r2SCAN on r2SCAN+rVV10 geometries predicts that a surface Cu atom (bonded to 8 Cu, and to F of the adsorbate; 0.1 Å above the adsorbate-free surface's top heavy atom; one of 4 alike) beside reacted XeF2 (split into Xe (on Cu) and 2 × F (on Cu)) on adsorbate-free Cu(100) (coverage = 0.99/nm2) (remark: other products may be lower) has a ground-state partial charge on Cu from Bader analysis of 0.25 e and a net Bader charge of the core-ionized copper atom, core-hole charge included of 0.73 e.